Calculated properties

Calculations on the O_C-V_C complex in cubic C in No. 227 (net magnetization 2 μB (q = 0), 3 μB (q = -1)) with hybrid DFT (HSE06) (remark: the spin is unsure) yield a transition level above valence band (0/-1) of 2.95 eV and a transition level below conduction band (0/-1) of 2.35 eV.
Calculations on the ligand redistribution RuHF4(g) + SiH4(g) → RuH2F3(g) + SiH3F(g) with r2SCAN-D4//ωB97X-D3(BJ) (remark: not checked against measurements) yield an activation enthalpy at 298 K (from separated reactants, quartet path) of 34.7 kJ/mol.
With DD-r2SCAN, we obtain for the point defect Zn_Y in C-type Y2O3 (6-fold O-coordinated Y site, mean distance 2.28 Å, total magnetic moment 3 μB for q = +2 and 2 μB for q = +1, metastable configuration for q = +2) (remark: the same atoms are lower as another defect; the carrier changes its orbital on the way; the host also self-traps holes; from an extrapolated curve; such barriers missed their lab check, and real ones can be far lower) a classical capture barrier from the configuration-coordinate curves (hole capture at charge +1) of 0.05 eV.
With HSE06 ΔSCF on r2SCAN geometries, we obtain for the point defect P_i in InP (charge +3, atom: In with 4 P at 2.54 to 2.83 Å, 5.2 Å from the defect) (remark: such values missed their lab check, which had only other elements; one k-point can split like atoms by about 0.3 eV; less sure, as charge may have moved towards the hole) a core-level In 3d binding-energy shift (relative to the perfect crystal) of 0.78 eV.
With transition-state theory on RPBE with r2SCAN+rVV10's prefactor, we obtain for an adsorbed Mg monomer at a type-B step (triangular microfacet) on Ag(111) (remark: the same calculation in r2SCAN+rVV10 missed its lab check on barriers; only a scale, as the barrier is under 3 kT) a rate per path of hopping on the terrace (25 °C) of 6.9e+11 s⁻¹, a rate per path of hopping on the terrace (100 °C) of 8.6e+11 s⁻¹, a rate per path of hopping on the terrace (250 °C) of 1.1e+12 s⁻¹ and a rate per path of hopping on the terrace (400 °C) of 1.3e+12 s⁻¹.
With optB86b-vdW on r2SCAN geometries, we obtain for Cd migration by the vacancy mechanism in Ta2C in P-3m1 (on Ta's site, paired with a vacancy of Ta, rich limits set by the pure elements or spontaneous vacancies, ignoring other compounds) (remark: the same calculation in r2SCAN missed its lab check; diffusion in real samples may be far faster) an activation energy of diffusion with equilibrium vacancies (Ta-rich) of 8.19 eV and an activation energy of diffusion with equilibrium vacancies (C-rich) of 7.20 eV.
With DFT (r2SCAN), we obtain for substitutional Hf on the Si site near the Si(001) surface covered with HfO2 (2.7 Å into the Si from interface 2, the lower (001) face of Si against HfO2, at a site bonded to 4 Si) (remark: one site in one model; one charge is only metastable; includes a wider rearrangement of the stack; not converged with the cell's size; its depth differs with its charge) a transition level above valence band of Si (+2/+1) of -0.40 eV.
With r2SCAN+rVV10, we obtain for the reaction Ge-H* + ZrCl4 → Ge-ZrCl3* + HCl (ligand exchange on a hydrogen-ended surface) on H-terminated Ge(100)-(2×1) with one H per dimer atom (lateral cell area of 1.28 nm²) a length of the new Zr-Ge bond in the product of 2.67 Å.
Calculations on vacancy-assisted Be migration in orthorhombic TiSi2 in No. 63 (substituting for Si, with an Si vacancy partner, cell setting a < c < b) with DFT (r2SCAN) yield a Bader charge of Be (in the lowest state) of 0.93 e, a magnetic moment of Be (in the lowest state) of 0 μB, a relaxation volume (in the lowest state) of -6.3 Å³, a shortest Be-Si distance (in the lowest state) of 2.23 Å and a shortest Be-Ti distance (in the lowest state) of 2.58 Å.
With RPBE//rev-vdW-DF2, we obtain for H transfer to the surface (SiH3N(CH3)2* → SiH2N(CH3)2* + H*) on the Si-terminated CoSi2(111) slab with a preadsorbed Cl layer of 9.0 atoms nm⁻² (lateral cell area: 1.12 nm²) (remark: the surface itself rearranges; the layer rearranges into a higher form than its reference, and a lower one may exist; may include a further rebuilding of the surface) an energy of the transition state relative to the gas-phase reactant of 2.09 eV.
Calculations on the intermediate in the aqueous cleavage of the Si-O bond of Si(OH)2-O in the ring Si(OH)2O(SiH2O) (a cluster model of strained SiO2) by F⁻ with NH4⁺ (3 further explicit waters, etchant at 1 mol/L, its parts already together, associative path; at this point: adduct) with B3LYP-D4/C-PCM yield a Si-O distance (bond to the leaving group) of 1.883 Å, a Si-F distance (new bond) of 1.684 Å and an angle between the new bond and the bond to the leaving group of 171 degrees.
With DFT-PBEsol, we obtain for the band of the bend of OH bonded to Si (mixed with the Si-O stretch of OH bonded to Si; motion of the slab's own bonds; one mode per cell) at the reacting site before the step O-H* + InMe3 → O-InMe2* + CH4 on Q³ α-cristobalite SiO2(101) surface (4.9 SiOH nm⁻²) (A_cell = 1.6 nm²) (remark: not checked against measurements) an infrared intensity (per cell, field normal to the surface) of 11 km/mol.
With LAK on r2SCAN geometries, we obtain for an O atom (bonded to 5 Zn; 2.90 Å from the defect) at an O vacancy (charge 0; the missing O was bonded to 1 Ga and 3 Zn; nearest metals Zn at 1.5 Å, Ga at 1.6 Å, Zn at 2.0 Å, Zn at 2.7 Å and Zn at 3.5 Å) in non-crystalline In–Ga–Zn oxide with [In]:[Ga]:[Zn] = 1:3:6 (remark: such values missed their lab check; a learned potential made the glass) a quadrupole coupling C_Q of ¹⁷O of 3.66 MHz.
Calculations on a C atom (in C5H5; bonded to H and 2 C; one of 2 alike) of the adsorbed product of the step RuCp2 → Ru(C5H5)* + C5H5* on Pt(111)-(2×2) with 0.25 ML of O in fcc sites (θ = 0.94 nm⁻²) with PBEsol ΔSCF on r2SCAN+rVV10 geometries (remark: its lab check passed, but had no case like this; the program warned about the relaxation's electronic state; the product may have lower forms) yield a core-level C 1s binding energy (from the Fermi level, calibrated to one measured line) of 283.56 eV.
Calculations on the point defect Be_Zr in monoclinic ZrO2 in No. 14 (charge -2, C1 symmetry, atom: the defect's Be, with 3 O and 1 Zr as neighbours) with DFT (r2SCAN) yield an on-site force constant (stiffest axis, with all other atoms held) of 26.4 eV/Å², an on-site force constant (middle axis, with all other atoms held) of 16.5 eV/Å² and an on-site force constant (softest axis, with all other atoms held) of 8.00 eV/Å².
Calculations on the reaction Ru(hfac)2(CO)2* → Ru(hfac)2(CO)* + CO* on Ru(0001) precovered with 0.6 hfac per nm² (1.59 nm² cell, hfac: hexafluoroacetylacetonate) with harmonic transition-state theory on rev-vdW-DF2 (remark: this method missed its lab check on clean surfaces' barriers; any barrier to entering the layer is left out; may be too fast, as any rise to the separated fragments isn't counted) yield a log10 of the reaction probability per collision from the gas (300 °C, if the layer doesn't block it) of 0.0.
Calculations on gaseous Pt(NH2)3Cp with ωB97M-V//ωB97X-D3(BJ) (remark: a ground state's spin is unsure) yield an energy of the triplet relative to the singlet of 34.6 kJ/mol.
Calculations on the etch step (*Si)(*SiF)2SiF + H(g) → Si-H-Si, with the radical bridging the two atoms whose bond has parted (H• breaking the Si-Si chain bond) on F-terminated Si(110) (one F per surface Si atom) (1.25 nm² slab model) with HSE06-D3(BJ)//r2SCAN+rVV10 (remark: not checked against measurements; its electronic state is in doubt) yield a reaction energy (from the separated reactants to the product) of -0.25 eV.
With r2SCAN+rVV10, we obtain for an N atom (in C8H25N4Sn; bonded to 2 C and Sn, and to Hf of the surface) of reacted Sn(NMe2)4 (turned into C8H25N4Sn (with H from the slab, on Hf and O)) on hydroxylated monoclinic HfO2(001) surface (7.6 bridging OH/nm²) (θ = 0.95 nm⁻²) (remark: other products may be lower) a shortest bond length N-C of 1.47 Å, a longest bond length N-C of 1.48 Å, a bond length N-Sn of 2.14 Å, a bond length N-Hf (to the surface) of 2.44 Å and a height above the adsorbate-free surface's top heavy atom of 1.2 Å.
Calculations on Al(CH3)3* on Al-terminated NiAl(100) with rev-vdW-DF2 (remark: this method missed its lab check on binding energies; some starts fell apart, so it may be short-lived) yield a harmonic free energy of adsorption at 10 Pa (200 °C) of -0.04 eV, a harmonic free energy of adsorption at 10 Pa (300 °C) of 0.25 eV and a harmonic free energy of adsorption at 10 Pa (400 °C) of 0.53 eV.
With r2SCAN with HSE06 band edges, we obtain for the point defect Sr_B in cubic BN in No. 216 (remark: a further charge may be stable; this method missed its lab check) a highest stable charge of 1 e and a lowest stable charge of -1 e.
With PBE0-D3(BJ) on r2SCAN+rVV10 geometries, we obtain for one Ne atom in non-crystalline GeS2 (at the bottleneck of one simulation cell, centered 2.5 Å from the nearest atom of the unperturbed glass, shortest guest–host contact Ne···S 2.80 Å) (remark: not checked against measurements; a learned potential made the glass; the top is approximate, as no saddle converged) a barrier to permeation (highest point of the easiest path through the glass, relative to the free gas) of 0.38 eV and a barrier to diffusion (highest point of the easiest path through the glass, relative to the lowest site) of 0.45 eV.
Calculations on (001)-oriented polar orthorhombic ZrO2 (space group Pca2_1) between short-circuited titanium-terminated TiB2(0001) electrodes (t_FE = 8 cation layers, TiB2 (AlB2 type) strained to the FE, abrupt interfaces, single domain, P referenced to Fm-3m fluorite) with RPBE on r2SCAN+rVV10 geometries (remark: the same calculation in r2SCAN+rVV10 missed its lab check; includes any change in the interface's bonding) yield a change in the electron barrier on polarization switching (pointing away from the electrode minus toward it) of 0.35 eV.
Calculations on tetragonal Ru2Al3 in No. 139 (Os2Al3 structure, sheared on the (001) plane in the [010] direction, all other stresses zero) with DFT (r2SCAN) yield a true shear stress (at 21% shear strain) of 17.7 GPa, a true shear stress (at 22.9% shear strain) of 17.8 GPa, a true shear stress (at 24.5% shear strain) of 17.8 GPa, a true shear stress (at 26.2% shear strain) of 17.4 GPa and a true shear stress (at 28% shear strain) of 16.4 GPa.
With HISS, we obtain for a Si dangling bond (backed by three O) with Sb in place of the Si near the interface of SiO2 on Si(110) (in the amorphous SiO2, 4.3 Å away from interface 2) (remark: one site in one model; not checked against measurements) a passivation reaction energy (negative if exothermic) exchanging atoms with rhombohedral Sb and Si (Fermi level at mid-gap of Si) of 2.23 eV.
With hybrid DFT (HSE06), we obtain for Re on Al's site in alpha-Al2O3 in R-3c (charge -1, spin 1/2, about C1 symmetry, nucleus: O with 3 Al at 1.79 to 1.94 Å and 1 Re at 2.08 Å, 2.08 Å from the atom with the most spin) a principal ¹⁷O hyperfine value (smallest in size) of 7.23 MHz, a principal ¹⁷O hyperfine value (middle in size) of -8.27 MHz, a principal ¹⁷O hyperfine value (largest in size) of 8.85 MHz and a core-polarization part of the isotropic ¹⁷O hyperfine coupling of 2.68 MHz.
With HSE06 on r2SCAN geometries, we obtain for an O atom (bonded to 3 Ga; 3.27 Å from the defect) at an O vacancy holding one H (charge +1; as H on metal; the missing O was bonded to 3 Ga; nearest metals Ga at 1.8 Å, Ga at 2.1 Å, Ga at 2.4 Å, Ga at 3.2 Å and Ga at 3.5 Å) in amorphous Ga2O3 (a-Ga2O3) (remark: such values missed their lab check; a learned potential made the glass) a quadrupole coupling C_Q of ¹⁷O of 6.58 MHz.
With harmonic transition-state theory on r2SCAN+rVV10//rev-vdW-DF2, we obtain for the reaction O2* → 2 O* on Si-terminated Mo3Si(110) precovered with 17.0 O per nm² (1.35 nm² cell) (remark: the same calculation in rev-vdW-DF2 missed its lab check on clean surfaces' barriers; the layer has a lower arrangement that the search missed; the surface itself rearranges; counts from the reactant's rearranged layer; the search may have missed a lower arrangement of the layer; may include a further rebuilding of the surface; any barrier to entering the layer is left out) a log10 of the reaction probability per collision from the gas (300 °C, if the layer doesn't block it) of 0.0.
With PBEsol on rescaled r2SCAN geometries, we obtain for a suspended 0.48 nm diameter [100]-oriented nanowire of cubic AuAl2 in No. 225 (6 atoms/cell, cell formula Al4Au2) (remark: this method missed its lab check on elements' work functions) a work function of 4.05 eV.
With ωB97M-V//ωB97X-D3(BJ), we obtain for OsO4 + HF → OsO3(OH)F (addition, gas phase) a Eckart tunneling factor at the highest transition state (100 °C) of 1.8, a Eckart tunneling factor at the highest transition state (200 °C) of 1.4, a Eckart tunneling factor at the highest transition state (300 °C) of 1.3 and a Eckart tunneling factor at the highest transition state (400 °C) of 1.2.
Calculations on Sc on Cd's site in Mg3CdTe4 in P-43m (an ordered alloy) with r2SCAN+rVV10 with HSE06 band edges (remark: a further charge may be stable; this method missed its lab check) yield a highest stable charge of 1 e and a lowest stable charge of 0.00 e.
With PBEsol ΔSCF on r2SCAN+rVV10 geometries, we obtain for a surface Ti atom (bonded to 5 O, and to N of the adsorbate; 1.6 Å below the adsorbate-free surface's top heavy atom; one of 2 alike) beside intact adsorbed N2H4 on hydroxylated (001) face of anatase-phase TiO2 bearing 4.7 terminal OH groups per square nanometer (θ = 0.78 nm⁻²) (remark: the real surface's full reconstruction is left out; its calibration, in a metal, may not carry over; less sure for a transition metal in a compound) a core-level Ti 2p3/2 binding energy (from the vacuum level of the adsorbate-free surface, calibrated to one measured line) of 462.96 eV.